Simulation summary

compound & space group & case & functional & ionization potential [eV] \\
\hline
Cd1 Co2 F6 & P-31m, #162 & (10-11) surface plane, film thickness 13.2 Å & BLYP & 5.24 \\